{"formula": "IrAl", "sg": "Pm-3m", "case": "Ar trapped at a vacancy of Al, Ar next to 8 Ir and 6 Al, including the vacancy's formation, Ar taken from Ar gas, removed Al referred to the pure element", "xc": "RPBE on rescaled r2SCAN geometries", "remark": "not checked against measurements; the real crystal is probably full of vacancies, unlike this ideal one", "dissolution energy neglecting zero-point vibrations [eV]": 8.58, "impurity solution energy after r2SCAN zero-point correction [eV]": 8.63}
{"formula": "titanium monosilicide (TiSi)", "sg": "Pnma, #62", "case": "titanium-site germanium (Ge_Ti)", "xc": "optB86b-vdW on r2SCAN geometries", "remark": "not checked against measurements", "defect formation energy of dissolved Ge, chemical potentials fixed by bulk Ge and bulk Ti [eV]": 4.03}
{"formula": "molybdenum disilicide (MoSi2)", "sg": "I4/mmm, #139", "case": "V_Si–F complex, F neighbouring 1 Mo and 4 Si, vacancy creation included, F from HF precursor giving off H2, Si removed to its elemental phase", "xc": "RPBE on rescaled r2SCAN geometries", "remark": "not checked against measurements; vacancy energies converge slowly with the cell's size in this crystal", "dissolution energy neglecting zero-point vibrations [eV]": 3.55, "impurity solution energy after r2SCAN zero-point correction [eV]": 3.48}
{"formula": "molybdenum mononitride (MoN)", "sg": "Pnma, #62", "case": "molybdenum-site germanium (Ge_Mo)", "xc": "optB86b-vdW on r2SCAN geometries", "remark": "not checked against measurements; the perfect host can distort, which makes this less sure", "defect formation energy of dissolved Ge, chemical potentials fixed by bulk Ge and bulk Mo [eV]": 3.44}